DFT results

HfLi2Br6 (space group #162) was studied in HSE06+D3, where its V/N equals 24.6 Å3/atom.